Calculated properties

[DFT-r2SCAN] hexagonal hafnium zirconium boride (HfZr2B6) in P6/mmm, No. 191: a = 5.467 Å, c-axis lattice parameter = 3.530 Å, ρ_calc = 7.737 g/cm³, average nearest-neighbor distance = 2.056 Å
[DFT-r2SCAN] monoclinic AsCaMg2P in Cm, No. 8: volume = 22.4 Å^3/atom
[DFT-r2SCAN] In3GaP2As2 in Amm2, +3.38% shear strain between [100] and [010]: energy relative to the unstrained structure = 2.127 meV/atom, σ_shear = 0.786 GPa
[AM05] CaRu2SiP in I4mm: N(E) within ~0.2 eV of EF = 0.527 states/eV per atom
[MS-B86bl] tetragonal ScPt2 intermetallic in I4/mmm, No. 139: volume = 16.9 Å^3/atom
[DFT-HSE06] rhombohedral ordered PbS0.25Se0.5Te0.25 in R3m, No. 160: theoretical minimum direct band gap = 0.909 eV
[DFT-r2SCAN] trigonal Al3As4In3Sb2 in P3m1, No. 156, at 3 GPa (remark: without LO-TO splitting): top zone-centre optical mode = 387 cm-1
[optPBE-vdW] GeO in Imm2, at 4 GPa: lowest zone-centre optic mode frequency (negative when imaginary) = 121.1 cm-1